We ran sX-LDA on B3PAsSb (P3m1) (at 4 GPa) and found that its calculated band-gap energy is 0.69 eV.